Simulation summary

monoclinic HfO2(001) on amorphous SiO2, interstitial H (charge -1; 0.4 Å into the monoclinic HfO2 from the interface; nearest its centre are H at 0.0 Å, Hf at 1.9 Å and Hf at 2.0 Å) in a stack by PBEsol on HSE06 geometries (remark: atoms' shifts narrowly missed their lab check; one small model of the interface) -> defect-induced O 1s BE shift in the initial-state approximation (one atom, 3.4 Å from the defect center) -0.35 eV, defect-induced Si 2p BE shift in the initial-state approximation (one atom, 3.5 Å from the defect center) -0.37 eV, defect-induced O 1s BE shift in the initial-state approximation (one atom, 3.6 Å from the defect center) -0.27 eV, defect-induced Hf 4f BE shift in the initial-state approximation (one atom, 3.6 Å from the defect center) -0.32 eV